Computed values

1. MgScCuZn [F-43m]: rev-vdW-DF2 formation energy -0.28 eV/atom